Li4RuIrO6 (C2, #5), under biaxial strain of +0.8% in the (010) plane; DFT-PBEsol; net magnetic moment μ 0.2 μB/atom
ZrTaNb4N6 (P3m1, #156), under biaxial strain of +1.5% in the (0001) plane; DFT-PBEsol; calculated bandgap energy 0.0 eV